Formula; Symmetry; Case; Functional; Shortest iodine-copper distance [angstrom]; Shortest iodine-aluminum distance [angstrom]; Distance from I to the nearest ideal Al lattice site (vacant) [angstrom]
CuAl2; I4/mcm, no. 140; V_Cu–I complex, 3 Cu and 10 Al around I, with one Al hop giving V_Al + Al_Cu; r2SCAN; 2.62; 2.79; 0.23